DFT results

| Crystal | Symmetry | System | Functional | Remark | Result |
|---|---|---|---|---|---|
| ordered K1.5Na0.5Te2O5 | Pm | - | SG4 | - | theoretical smallest direct gap 1.928 eV |
| CoPdCu | Imm2 | - | MACE-MPA-0 (machine-learned potential) | - | shear modulus (Hill average) 62.13 GPa; Young's modulus (Hill average) 164.2 GPa; Poisson's ratio (Hill average) 0.321; longitudinal speed of sound in a polycrystal 4.921 km/s; transverse speed of sound in a polycrystal 2.525 km/s; elastic Debye temperature 358.1 K |
| Lu2OSeF2 | R-3m | - | SevenNet-l3i5 (machine-learned potential) | without LO-TO splitting | highest zone-center phonon frequency 493 cm⁻¹ |
| Ga3BN2P2 | P-4m2 | on the lattice of Al3BN2P2 | MACE-MPA-0 (machine-learned potential) | without LO-TO splitting | highest zone-center phonon frequency 489 cm⁻¹ |
| Mn3Si4 | I4/mmm | - | DFT-HSE06 | - | density of states within about 0.2 eV of the Fermi level 0.359 states/eV per atom |
| Ga4SnSb2Te | I-42m | pressurized to 2 GPa | WC+SOC | - | theoretical band gap 0.00 eV |
| CaTiB4 | P6/mmm | - | DFT-r2SCAN | - | resistivity times mean free path, ρλ (along c) 18.74 10⁻¹⁶ Ω m² |
| YMo2Si2C | P4/mmm | - | SevenNet-l3i5 (machine-learned potential) | - | volume 15.6 Å³ per atom |
| ordered Mg0.5Zn0.5Te | P-31m | - | OFR2 | - | theoretical band gap 0.00 eV |
| Fe6TlGe | P4/mmm | - | HISS | doubtful: it relaxed to a cell whose proportions differ from the given one's by over 8% | density of states within about 0.2 eV of the Fermi level 0.333 states/eV per atom; spin polarisation near the Fermi level -32.20 %; largest spin moment on one atom 3.283 μB |
| La4GaPS2 | P2/m | constrained to the Y4GaPS2 lattice | DFT-r2SCAN | - | electron-phonon coupling constant λ 0.256; electrons' mean free path at 300 K 8.380 nm |
| Ti6N | Cmmm | - | DFT-HSE06 | - | formation energy -0.59 eV per atom |
| ordered In0.5Ga0.5P0.25Sb0.75 | P3m1 | - | Hartree-Fock | - | volume 30.9 Å³ per atom |
| TaMoCo4 | F-43m | - | DFT-HSE06 | without LO-TO splitting | highest zone-center phonon frequency 391 cm⁻¹ |
| Au4Pb4BiSb3 | P-43m | - | DFT-r2SCAN | doubtful | density of states within about 0.4 eV of the Fermi level 0.295 states/eV per atom |
| YOBr | P4/nmm | - | DFT-r2SCAN | - | lowest optical phonon at the zone centre (negative if imaginary) 65.87 cm⁻¹; mean electronic relative permittivity 3.780; long-wavelength refractive index (mean over directions) 1.944; birefringence (extraordinary less ordinary index) -0.168 |